Within r²SCAN, LiRh6As4 (11-21) (P-6m2) is found to have a specific surface energy of 1.42 J m⁻².
Within r²SCAN, ThRh2Si2 (112) (I4/mmm) is found to have a specific surface energy of 1.76 J m⁻².
Within r²SCAN, the (110) surface of PrGaSi (I41md) is found to have a specific surface energy of 1.07 J m⁻².
Within r2SCAN+rVV10, CsNO2 (001) (Imm2) (remark: may be polar) is found to have a specific surface energy of 0.21 J m⁻².
Within GGA-PBE, LaAg2Si2 (001) (I4/mmm) is found to have a specific surface energy of 1.16 J m⁻².
Within r²SCAN, BaLa2PdO5 (201) (P4/mbm) is found to have a specific surface energy of 1.26 J m⁻².
Within r²SCAN, ScHf10N12 (0001) (R3m) is found to have a specific surface energy of 0.14 J m⁻².
CsCl-type LiAl (100) was studied in r2SCAN+rVV10, where its specific surface energy equals 1.01 J m⁻².
Within r²SCAN, Au2ZrGa (331) (Fm-3m) is found to have a specific surface energy of 1.04 J m⁻².
Within GGA-PBE, the (112) surface of La2As (I4/mmm) is found to have a specific surface energy of 0.73 J m⁻².
CsBaInSe3 (110) (Cmcm) was studied in r2SCAN+rVV10, where its specific surface energy equals 0.39 J m⁻².
Within r²SCAN, Y2O2Se (01-11) (P-3m1) is found to have a specific surface energy of 0.70 J m⁻².
Th2PtSi3 (112) (Imm2) was studied in r2SCAN+rVV10, where its specific surface energy equals 1.54 J m⁻².
Lu3Y3Th2Rh8 (110) (Pm-3m) was studied in r2SCAN+rVV10, where its specific surface energy equals 1.47 J m⁻².
Within r2SCAN+rVV10, CaAlGeH (01-11) (P3m1) (remark: may be polar) is found to have a specific surface energy of 1.23 J m⁻².
LaS (10-12) (P6_3/mmc) was studied in r²SCAN, where its specific surface energy equals 0.87 J m⁻².
Within r²SCAN, TaWB6 (01-12) (R3m) is found to have a specific surface energy of 3.15 J m⁻².
Within r²SCAN, LaPtP (10-13) (P6_3/mmc) is found to have a specific surface energy of 1.16 J m⁻².
Within r²SCAN, BaPd2Si (010) (Pnma) (remark: perhaps lowered by a distortion) is found to have a specific surface energy of 0.48 J m⁻².
MgI2 (01-11) (P-3m1) was studied in r2SCAN+rVV10 (remark: perhaps lowered by a distortion), where its specific surface energy equals 0.03 J m⁻².
YFeRhSi2 (114) (I-4m2) (spin-restricted) was studied in r2SCAN+rVV10, where its specific surface energy equals 2.32 J m⁻².
LaAu (010) (Cmcm) was studied in r²SCAN, where its specific surface energy equals 0.78 J m⁻².
Within r2SCAN+rVV10, the (101) surface of CsPt2B2 (I4/mmm) is found to have a specific surface energy of 0.56 J m⁻².
CoO2 (0001) (P-3m1) was studied in GGA-PBE, where its specific surface energy equals 0.01 J m⁻².